Computed values

HSE06 gives MgAlAsTe in Pna2_1 a heat of formation of -0.71 eV/atom.